With r²SCAN, we obtain for Mg4Bi2O9 (P-3c1) a net magnetization of 0.00 μB per atom. Calculations on Li2Ge4S9 (Imm2) with r²SCAN+D4 yield a net magnetization of 0.00 μB per atom. Calculations on Sr3Hg2H4 (I4/mmm) with r²SCAN, for the best-conducting or the mean polarisation (remark: above a zero of ε1 at 1.00 eV that is too damped to count) yield a lowest plasmon energy (best-conducting or mean polarization) of 2.42 eV. Calculations on MoNO2F5 (P1) with HSE06 yield a calculated energy band gap of 5.28 eV. Calculations on Ta3InSe6 (P-62m) with PBEsol yield an atomic volume of 24.6 A^3/atom. With r²SCAN+rVV10, we obtain for BeHg4Se5 (I-4) a ΔH_f of -0.35 eV atom⁻¹. With r²SCAN+rVV10, we obtain for MgCu2GeTe4 (I-42m) a ΔH_f of -0.31 eV atom⁻¹. Calculations on 1T-TiTe2 with r²SCAN+rVV10 yield a ΔH_f of -0.83 eV atom⁻¹. As measured, it has a formation enthalpy of -50.9 kcal/mol. With r²SCAN, we obtain for Ga9Cu4Mn2 (P-3m1) a net magnetization of 0.00 μB per atom. With r²SCAN+rVV10, we obtain for KPrSnTe3 (P3m1) a rigidity modulus of 18 GPa and a Young's modulus of elasticity of 46 GPa. Calculations on HgLi2SiSe4 (Pmn2_1) with r²SCAN+rVV10 yield a density ρ of 4.88 g/cc, an energy above the convex hull of competing phases of -14 meV/atom and a cohesive energy of 3.28 eV atom⁻¹. With r²SCAN's bands fitted to HSE06's (with spin-orbit coupling), we obtain for alpha-GeTe (temperature: 600, bands: hse06, carriers: electrons, doping: 19) a SOC-included HSE06 gap of the input bands of 0.63 eV.